r2SCAN+rVV10 predicts that AlCl2 (Pnna) has a magnetization M of 0.0 μ_B/atom.
r2SCAN gives a (1 0 1) slab of Mg$_3$Ni$_2$ (P4$_2$/mnm) (spin-unpolarized) a surface formation energy of 1.1 J m-2.
RPBE predicts that the (110) surface of NiCuZn2 (Fm-3m) (remark: relaxed again to a volume 8% larger than its try's) has a H adsorption energy (RPBE) of -0.19 eV, a CH$_3$ adsorption energy (RPBE) of 1.12 eV and a RPBE adsorption energy of H relative to that of CH$_3$ of -1.31 eV.
r2SCAN predicts that CoSe$_4$Zn$_3$ (Pmc2$_1$) has a compression modulus of 65 GPa.
r2SCAN gives C$_3$NTi$_3$V (I4$_1$32) a density of 5.27 g/cm^3, a formation energy with respect to competing phases of 19 meV atom⁻¹, a cohesive energy of 6.93 eV per atom and a total density of states (TDOS) at E$_F$ of 0.30 per eV per atom.
r2SCAN predicts that InSe$_2$Y (R$\bar{3}$m) has a r2SCAN electronic dielectric constant of 8.48.
r2SCAN+U predicts that Ba8Cu4(BO4)(AsO4)6(ClO4) (Pm) has a formation energy from the elements of -2.0 eV per atom.
r2SCAN+rVV10 gives SiSe (P21/c) a shear modulus G of 19 GPa and a Young's modulus (Y) of 46 GPa.
r2SCAN predicts that Ba2TaP3 (Cmcm) has a V/N of 27 Å^3/atom.
r2SCAN predicts that F$_7$Tl$_2$V (Fd$\bar{3}$m) has a V/N of 19 Å^3/atom.
r2SCAN gives O$_9$ScSr$_2$V$_2$ (P2$_1$/m) a theoretical E$_g$^dir of 0.88 eV.
r2SCAN gives Ca$_2$MoO$_{12}$Tc$_2$ (C2/c) a theoretical E$_g$^dir of 2.81 eV.